First-principles data

HSE06 run on 1T-hafnium(IV) sulfide, Zn_Hf defect (remark: a further charge may be stable) finished: most positive stable charge state = 0.00 e, lowest value of q among the stable charge states = -2 e